We ran DFT-PBEsol on L12 CuAu3 (+2% biaxial strain in the (111) plane, other dimensions held) and found that its mean in-plane stress, positive in tension is 6.306 GPa.
When BiO2 (bismuth dioxide) [C2/c, no. 15] (+3% biaxial strain in the (100) plane) is calculated with DFT (r2SCAN), the mean in-plane stress, positive in tension is 4.940 GPa.
When Sc2FeCo3 [R-3m] (+1.6% biaxial strain in the (0001) plane, other dimensions held) is calculated with DFT-PBEsol (remark: doubtful), the mean in-plane stress, positive in tension is 4.141 GPa.
We ran DFT-PBEsol on BaSbH [P1, no. 1] (+3% biaxial strain in the (010) plane) and found that its mean in-plane stress, positive in tension is 1.257 GPa.
When BaSrGa6AlIn [Imm2] (+2% biaxial strain in the (010) plane) is calculated with DFT (r2SCAN), the mean in-plane stress, positive in tension is 1.801 GPa.
We ran DFT-PBEsol on the Lu-Cu-In compound Lu4CuIn3 [P4/mmm, no. 123] (+2.4% biaxial strain in the (001) plane, other dimensions held) and found that its mean in-plane stress, positive in tension is 3.355 GPa.
We ran DFT-PBEsol on In2BiSb (indium bismuth antimonide) [P2_1/m, no. 11] (+1.5% biaxial strain in the (100) plane, other dimensions held) and found that its mean in-plane stress, positive in tension is 1.491 GPa.
When LiMgPdSn-type CoFeCrGe (-0.8% biaxial strain in the (001) plane) is calculated with r2SCAN+rVV10, the mean in-plane stress, positive in tension is -1.109 GPa.
When the Y-Pd-In compound Y3Pd2In3 [P-62m, no. 189] (-2.4% biaxial strain in the (0001) plane) is calculated with rMS-RPBEl, the mean in-plane stress, positive in tension is -1.806 GPa.
We ran DFT (LDA) on CoPt7 [Fm-3m] (+2% biaxial strain in the (001) plane) and found that its mean in-plane stress, positive in tension is 5.794 GPa.
When the Ta-Co-Al compound Ta2Co2Al [P4/mbm, no. 127] (+3% biaxial strain in the (001) plane, other dimensions held) is calculated with DFT (r2SCAN), the mean in-plane stress, positive in tension is 12.09 GPa.
When CdSe [P42/mnm] (+4.5% biaxial strain in the (100) plane) is calculated with DFT (r2SCAN), the mean in-plane stress, positive in tension is 2.542 GPa.
We ran DFT (r2SCAN) on the Hf-Fe-Al compound HfFeAl5 [P4/mmm, no. 123] (-3.6% biaxial strain in the (110) plane) and found that its mean in-plane stress, positive in tension is -9.870 GPa.
When the Ti-Mn-Fe-Pt compound TiMnFePt [F-43m, no. 216] (+2.25% biaxial strain in the (001) plane) is calculated with DFT (r2SCAN) (remark: doubtful), the mean in-plane stress, positive in tension is 3.590 GPa.
When Al4CO4 (aluminum tetraoxycarbide) [Cmc2_1, no. 36] (+2% biaxial strain in the (001) plane) is calculated with DFT (r2SCAN), the mean in-plane stress, positive in tension is 5.036 GPa.
When Sb2InSn [P4/mmm] (-3% biaxial strain in the (001) plane) is calculated with optB88-vdW, the mean in-plane stress, positive in tension is -4.330 GPa.